a-InZnO (In:Zn = 1:3), Zn atom (bonded to 4 O; 2.95 Å from the defect) at an O vacancy holding one H (charge -1; as H on metal; the missing O was bonded to 4 Zn; nearest metals Zn at 1.3 Å, Zn at 1.7 Å, Zn at 1.7 Å, Zn at 2.8 Å and In at 3.3 Å)
functional: HSE06 on r2SCAN geometries
remark: such values missed their lab check; a learned potential made the glass; it may ionize in a larger cell; metals trap two of the electrons, and in HSE06 such forms are almost never as stable as charge +1; includes a lasting rearrangement of the glass; the sign means little, as η is near 1
QCC C_Q for Zn-67: -10.6 MHz

clean Ru(0001), surface Ru atom (bonded to 9 Ru, and to S of the adsorbate; level with the adsorbate-free surface's top heavy atom) beside reacted H2S (split into S (on Ru) and 2 × H (on Ru)), surface coverage 0.99 nm⁻²
functional: PBEsol ΔSCF on r2SCAN+rVV10 geometries
remark: other products may be lower
Ru 3d5/2 core-level binding energy relative to EF (calibrated against one experimental peak): 279.76 eV
Ru 3d5/2 core-level shift with respect to the substrate line: -0.23 eV

Li-Y co-doped wurtzite ZnO with 4.17% Li and 4.17% Y on the cation sites, stress-free, Zn44Li2Y2O48 SQS supercell, one configuration
functional: r2SCAN+rVV10
crystal density: 5.603 g/cm3
effective polar phonon frequency for E ⊥ c: 400 cm⁻¹
c-axis effective polar phonon wavenumber: 359 cm⁻¹

a regular O atom (as a self-trapping site) near the interface of amorphous HfO2 on amorphous In3GaZn2O8, 6.2 Å into the amorphous HfO2 from interface 2, at a site bonded to 2 Hf
functional: HSE06
remark: one site in one model; a metastable level; the glass itself may hold the carrier; this method missed its lab check
(+1/0) charge transition level above the a-In3GaZn2O8 VBM: 0.80 eV
trap level (+1/0) below EC of a-In3GaZn2O8: 1.47 eV
(+1/0) charge transition level above the a-HfO2 VBM: 0.70 eV
trap level (+1/0) below EC of a-HfO2: 4.85 eV

a-InZnO (In:Zn = 2:1), Zn atom (bonded to 4 O; 2.33 Å from the defect) at interstitial H (charge -1; as a hydroxyl; nearest metals Zn at 2.3 Å, Zn at 2.5 Å, In at 2.7 Å, In at 2.9 Å and In at 2.9 Å)
functional: r2SCAN
remark: not checked against measurements; a learned potential made the glass; it may ionize in a larger cell; metals trap two of the electrons, and in HSE06 such forms are almost never as stable as charge +1; includes a lasting rearrangement of the glass; without the cell's charged background, about 0.2 eV higher per unit of positive charge; with the core hole its sign may differ
Zn 1s BE shift (initial state only) vs. mean Zn BE of the defect-free film: 0.13 eV
initial-state contribution to the Zn 1s binding energy shift, referenced to the same atom with no defect present: 0.21 eV

diamond cubic Si (No. 227), substitutional titanium dopant (TiSi), charge -1, spin 1/2, about D2d symmetry, nucleus: Ti with 4 Si at 2.50 Å, part of the defect and with the most spin
functional: PBEsol on HSE06 geometries
remark: transition-metal guests' couplings missed their lab check; sensitive to the k-mesh; much of the isotropic part may be the PAW potential's error; the orbital term is left out, and may be large
isotropic hyperfine parameter a for ⁴⁷Ti: 5.31 MHz

amorphous phase of In-Ga-Zn-O with 1:2:1 cation stoichiometry, In atom (neighbours O at 2.08, 2.08, 2.09, 2.16 and 2.27 Å; nearest metal Zn at 2.96 Å; 4.05 Å from the defect) at interstitial H (charge 0; as H on metal; nearest metals Zn at 1.8 Å, Ga at 2.5 Å, Ga at 2.9 Å, Ga at 3.0 Å and Ga at 3.1 Å)
functional: r2SCAN
remark: a learned potential made the glass; this method's Ga and In couplings were 30 to 70% too small in two measured radicals; the isotropic part lacks core polarization; this form is never the stable one in HSE06
isotropic ¹¹⁵In HFCC: -18.4 MHz
smallest-magnitude eigenvalue of the In-115 hyperfine matrix: -17.8 MHz
A_mid(¹¹⁵In) (hyperfine principal value of intermediate magnitude): -18.5 MHz
¹¹⁵In A-tensor principal value (largest by absolute value): -19.0 MHz

a free-standing (010) film of 5 cation layers cut from brookite (Pbca) TiO2, indexed on a 9.2 × 5.4 × 5.1 Å cell, bare
functional: r2SCAN+rVV10
remark: the same calculation in HSE06 missed its lab check; the k-mesh can miss a band edge
ionisation potential from the bulk valence band maximum averaged over the two faces: 7.43 eV

amorphous InGaZnO4 (cooled at 270 K/ps), In atom (neighbours O at 2.11, 2.12, 2.12, 2.17 and 2.21 Å; nearest metal Zn at 3.13 Å; 4.8 Å from the defect) at an O vacancy (charge +1; the missing O was bonded to 1 In, 1 Ga and 2 Zn; nearest metals Ga at 1.9 Å, In at 2.2 Å, Zn at 2.4 Å, Zn at 2.6 Å and Ga at 3.4 Å)
functional: LAK on r2SCAN geometries
remark: not checked against measurements; a learned potential made the glass; the isotropic part lacks core polarization; this form is never the stable one in HSE06
isotropic ¹¹⁵In HFCC: 36.6 MHz
smallest-magnitude eigenvalue of the In-115 hyperfine matrix: 34.6 MHz
A_mid(¹¹⁵In) (hyperfine principal value of intermediate magnitude): 34.8 MHz
¹¹⁵In A-tensor principal value (largest by absolute value): 40.3 MHz

clean Si-Co-Si trilayer-terminated CoSi2(111), surface Co atom (bonded to 7 Si, and to Si of the adsorbate; 0.5 Å below the adsorbate-free surface's top heavy atom) beside intact adsorbed SiCl2, surface coverage 0.91 nm⁻²
functional: r2SCAN+rVV10
minimum Co–Si bond length: 2.25 Å
d_max(Co–Si): 2.45 Å
surface–adsorbate Co–Si bond length: 2.19 Å

In(NCO)(g) dissociating to In(g) and NCO(g)
functional: PBE0-D3(BJ)//ωB97X-D3(BJ)
remark: not checked against measurements
D_0: 4.12 eV

Al(C2H5)2(hfac) adsorbed on Al-terminated θ-CuAl2(001), hfac: hexafluoroacetylacetonate
functional: rev-vdW-DF2
d_C–F of the adsorbed species: 1.36 Å

amorphous SiO2 with 4.1 OH/nm², reaction [C11H19O2]* + Ru(EtCp)2 → EtCp* + [C11H19O2]Ru(EtCp)* (Ru(EtCp)2 = bis(ethylcyclopentadienyl)ruthenium) at a full inhibitor layer of 2,2,6,6-tetramethyl-3,5-heptanedione (enol) (bound by Hthd + OH* → C11H19O2* + H2O; 1.4 per nm²), less one molecule per cell,, 1.45 nm² surface unit cell, gas-phase pressure of 10 Pa
functional: transition-state theory on ωB97M-V//r2SCAN+rVV10
remark: not checked against measurements; from a constrained structure, not a true saddle; one patch of a glass that a learned potential made; the final products' energy is unknown; the slab has a lower form; with estimated vibrations
log10 of the site-normalized net reaction rate in s⁻¹ at 150 °C, with competing channels neglected: -65.5
log10 of the site-normalized net reaction rate in s⁻¹ at 250 °C, with competing channels neglected: -53.2
log10 of the site-normalized net reaction rate in s⁻¹ at 350 °C, with competing channels neglected: -44.8

Me2AlCl on bare In0.5Ga0.5As(110), molecular adsorption, coverage 0.69 nm⁻²
functional: r2SCAN+rVV10 in VASP
remark: this method missed its lab check; the alloy is an ordered stand-in
E(adsorbate/surface) − E(surface) − ½E([AlMe2Cl]2): -0.97 eV

sixfold-coordinated site on ScF3(100), reaction Sc(CH3)* + F* + Al(CH3)3(g) → Sc(CH3)2* + AlF(CH3)2(g) at a top Sc atom (originally bonded to 6 F), surface area of 1.62 nm² per cell
functional: r2SCAN+rVV10
remark: not checked against measurements
ΔE_rxn for the ligand-uptake step: 0.77 eV

theta-TaN
functional: r2SCAN
remark: not checked against measurements
electron-phonon coupling strength λ: 0.0360
a-axis transport EPC constant: 0.0347
transport EPC constant λtr (c axis): 0.0392
ω_log: 17.1 meV